crystal & case & theory & remark & result \\
\hline
YF3(010) & reaction Y(acac)2* + F* + Sn(acac)2(g) → Y(acac)3* + SnF(acac)(g) at a top Y atom (originally bonded to 8 F), 1.66 nm² cell & rev-vdW-DF2//r²SCAN+rVV10 & not checked against measurements; a state may be metastable & reaction energy of the ligand uptake step 0.39 eV \\
HfBr$_4$ adsorbed on Ru(0001)-(2×2)-O with 0.25 ML O in hcp hollows & associative (non-dissociative) adsorption at 0.99 nm⁻² & r²SCAN+rVV10 & partly dissociated, with a bond stretched by over 18%; a bond of the surface opens & slab deformation energy 1.78 eV; E$_{def}$(adsorbate) 3.19 eV; interaction energy between the distorted adsorbate and distorted surface -8.39 eV; adsorption energy contribution from nonlocal vdW correlation -1.01 eV; ΔE$_{ZPE}$ on adsorption 0.02 eV; highest harmonic vibrational frequency of the adsorbate 243 cm-1 \\
a-InGaZnO$_4$ at a low density of 5.24 g/cm³ & In atom (bonded to 5 O; 3.30 Å from the defect) at interstitial H (charge -1; as H on metal; nearest metals In at 1.8 Å, In at 2.8 Å, Ga at 3.0 Å, Zn at 3.2 Å and In at 3.3 Å) & LAK on r²SCAN geometries & such values missed their lab check, which had only other elements; a learned potential made the glass; usually not the lowest form at this charge; includes a lasting rearrangement of the glass & ¹¹⁵In C_Q -143 MHz \\
hydrogenated silicon nitride glass (SiN:H, H atomic fraction 20%) represented by Si$_{44}$N$_{62}$H$_{26}$ & reaction Si-N + H2S → Si-SH + H-N of one molecule with one Si-N bond, via the lowest-energy TS located among the bonds studied & r²SCAN on r²SCAN+rVV10 geometries & barely checked against measurements; the glass is a bond-switching model; probably about 0.2 eV too low, to judge by coupled cluster on molecules & barrier height from the molecule's lowest-energy configuration adjacent to the bond 0.18 eV \\
orthorhombic antipolar HfO$_2$ (space group No. 61, Pbca) containing silicon on 6.25% of its cation sites & epitaxially strained to the (001) plane of the polar phase at -3% biaxial strain, in its own lowest-energy orientation, single Hf$_{30}$Si$_2$O$_{64}$ SQS & DFT-PBEsol & not checked against measurements & energy relative to the polar o-phase (Pca2_1) film -30.9 meV per formula unit \\
first intermediate in the aqueous oxidation of the Ga-As bond of Ga(OH)2(H2O)-AsH2 (a cluster model of GaAs) by HO2⁻ & 3 further explicit waters, etchant at 1 mol/L, multistep oxidation; at this point: with the bond whole and no new group other than water on the metal after the oxidant has split & ωB97M-V/SMD//B3LYP-D4 & - & Wiberg index of the scissile Ga–As bond to the leaving group 0.67; central Ga atomic charge (IAO) 1.14 e; IAO atomic charge on the departing As atom 0.83 e \\
amorphous Al$_2$O$_3$ with 7.2 OH groups/nm² & surface Al atom (bonded to 5 O, and to O of the adsorbate; 1.9 Å below the adsorbate-free surface's top heavy atom) beside intact adsorbed SiMe3(OEt), adsorption density 0.90 nm⁻² & PBEsol ΔSCF on r²SCAN+rVV10 geometries & its lab check passed, but had no case like this; one small patch, and a learned potential made the glass; the surface is metastable, as it has a lower form & Al 2p3/2 relative binding energy (substrate line set to zero) 0.73 eV \\
amorphous 5:1:6 indium-gallium-zinc oxide & H atom (neighbours Zn at 1.75 Å (which has 3 O), In at 1.89 Å (5 O); nearest O at 2.82 and 2.84 Å) at an O vacancy holding one H (charge +1; as H on metal; the missing O was bonded to 1 In, 1 Ga and 2 Zn; nearest metals Zn at 1.9 Å, In at 2.0 Å, Ga at 2.9 Å, Zn at 3.5 Å and Zn at 3.6 Å) & DFT (r2SCAN) & such values missed their lab check, which had only other elements; a learned potential made the glass; includes a lasting rearrangement of the glass & ²H NMR quadrupolar coupling parameter C_Q 0.055 MHz; asymmetry parameter η of the electric field gradient tensor 0.28 \\